First-principles data

Ba1 Cs2 Hg2 S4 (No. 12)
functional: r2SCAN
electron band mass: 0.31 mₑ